First-principles data

bare TiN(100), reaction Ru(EtCp)(NC4H4) → C11H12NRu* + H* (by C-H scission, on the surface's metal atoms; Ru(EtCp)(NC4H4) = (ethylcyclopentadienyl)(pyrrolyl)ruthenium), 1.16 nm² cell | RPBE//r²SCAN+rVV10 (remark: r2SCAN+rVV10 missed its lab check on barriers; a lower, reacted state exists; a structure isn't fully relaxed) | activation barrier (from the adsorbed state) 1.78 eV
distorted bare cubic TaN(100) surface, reaction Ru(EtCp)(dmpd) → Ru(EtCp)* + dmpd* (Ru(EtCp)(dmpd) = (2,4-dimethylpentadienyl)(ethylcyclopentadienyl)ruthenium), cell footprint 1.54 nm² | r²SCAN+rVV10 (remark: this method missed its lab check on barriers; a higher saddle may lie on the way; a structure isn't fully relaxed; an unconfirmed saddle; crowded by its periodic images; its electronic state is in doubt; the adsorbed molecule has a nearly broken bond; the ideal slab's distortion is peculiar to this cell) | activation barrier (from the adsorbed state) 1.85 eV
amorphous TiO2 with adsorbed O-MoO2(acac)* (OH density 4.1 per nm²) from the reaction of MoO2(acac)2 with O-H* that releases acetylacetone, reaction MoO2(acac)* + H2 → MoHO2* + Hacac, cell footprint 1.46 nm² | optB88-vdW//r²SCAN+rVV10 (remark: not checked against measurements; a higher saddle may lie on the way; one patch of a glass that a learned potential made; the precursor's own reaction is doubtful) | activation barrier (from the adsorbed state) 1.60 eV | transition-state energy (relative to the separated reactants) 1.47 eV
amorphous HfO2 with 6.7 OH per nm², carrying the product of O-H* + Ru(PhEt)(Et-chd) → O-Ru(PhEt)(Et-chd·H)*, reaction Ru(PhEt)(Et-chd·H)* + H2 → Ru(Et-chd·H)(H2)* + PhEt (with further changes of bonds), 1.19 nm² cell | ωB97M-V//r²SCAN+rVV10 (remark: not checked against measurements; a lower path may exist; one patch of a glass that a learned potential made; the precursor's own reaction is doubtful; the saddle covers only part of the step) | activation barrier (from the adsorbed state) 1.41 eV | transition-state energy (relative to the separated reactants) 1.25 eV
wurtzite CoO(0001) with 5.7 bridging OH per nm² (a model of cobalt's native oxide), reaction SiMe2(NMe2)2 → SiMe2(NMe2)* + NMe2* (SiMe2(NMe2)2 = bis(dimethylamino)dimethylsilane), 1.40 nm² cell | optB88-vdW//r²SCAN+rVV10 (remark: r2SCAN+rVV10 missed its lab check on barriers; includes a rearrangement of the surface; this method nearly closes the oxide's gap) | activation barrier (from the adsorbed state) 0.71 eV
Cl-terminated Si(100)-(2×1), one Cl per surface dimer atom, reaction Hf(MeCp)2Me(OMe) → HfC13H17O(Cl)* + CH3* (in which the surface's Si-Cl bond parts, with what it took from the surface in brackets; Hf(MeCp)2Me(OMe) = methoxo(methyl)bis(methylcyclopentadienyl)hafnium), cell footprint 1.18 nm² | r²SCAN+rVV10 (remark: this method missed its lab check on barriers) | activation barrier (from the adsorbed state) 1.77 eV | transition-state energy (relative to the separated reactants) 1.14 eV
a-Si2N2O (NH2: 1.7 nm⁻², OH: 3.4 nm⁻², NH: 3.4 nm⁻²), reaction Ru(PhEt)(Et-chd) → Ru(PhEt)* + Et-chd (Ru(PhEt)(Et-chd) = (1-ethyl-1,4-cyclohexadiene)(ethylbenzene)ruthenium), cell footprint 1.18 nm² | optB88-vdW//r²SCAN+rVV10 (remark: r2SCAN+rVV10 missed its lab check on barriers; a lower path may exist; from a constrained structure, not a true saddle; its edge-sharing tetrahedra may be unusually reactive; one patch of a glass that a learned potential made; the slab has a lower form) | activation barrier (from the adsorbed state) 2.51 eV | transition-state energy (relative to the separated reactants) 1.34 eV
Mo(110) + (2×1)-O(3-fold hollow) at θ = 1/2, reaction MoF6 → MoF5* + F*, cell footprint 1.12 nm² | RPBE//r²SCAN+rVV10 (remark: r2SCAN+rVV10 missed its lab check on barriers; from a constrained structure, not a true saddle; includes a rearrangement of the surface; its electronic state is in doubt) | activation barrier (from the adsorbed state) 0.56 eV
clean W(110) surface, reaction C4H4N* + H2 → pyrrole + H* at a full inhibitor layer of pyrrole (bound by pyrrole → C4H4N* + ½ H2; 4.7 per nm²), cell footprint 1.48 nm² | optB88-vdW//r²SCAN+rVV10 (remark: r2SCAN+rVV10 missed its lab check on layers' densities and losses; a barrierless path may exist; a lower path may exist; the saddle may be that of another motion) | activation barrier (from the adsorbed state) 1.05 eV | transition-state energy (relative to the separated reactants) 0.99 eV
(0001) surface of β-Si3N4 bearing 6.0 chlorine atoms and 6.0 NH groups per square nanometer, reaction MoCl5 → MoCl4(Cl)* + Cl* (in which the surface's Si-Cl bond parts, with what it took from the surface in brackets), cell footprint 1.50 nm² | HSE06-D3(BJ)//r²SCAN+rVV10 (remark: r2SCAN+rVV10 missed its lab check on barriers) | activation barrier (from the adsorbed state) 1.84 eV | transition-state energy (relative to the separated reactants) 1.32 eV
amorphous RuO2 film on Ru(0001) bearing 3.8 OH/nm² (model of the native oxide on Ru), reaction HfCp(OMe)3 → Hf(OMe)3* + C5H5* (HfCp(OMe)3 = (cyclopentadienyl)trimethoxohafnium), cell footprint 1.57 nm² | optB88-vdW//r²SCAN+rVV10 (remark: r2SCAN+rVV10 missed its lab check on barriers; a lower path may exist; includes a change of the surface's moments; includes a rearrangement of the surface; its electronic state is in doubt; one patch of a glass that a learned potential made) | activation barrier (from the adsorbed state) 1.59 eV
F-terminated amorphous SiO2 (4.1 F nm⁻²), reaction F* + MoOCl4 → Cl* + MoOFCl3, cell footprint 1.45 nm² | rev-vdW-DF2//r²SCAN+rVV10 (remark: r2SCAN+rVV10 missed its lab check on barriers; a higher saddle may lie on the way; one patch of a glass that a learned potential made; the slab has a lower form) | activation barrier (from the adsorbed state) 1.21 eV | transition-state energy (relative to the separated reactants) 0.66 eV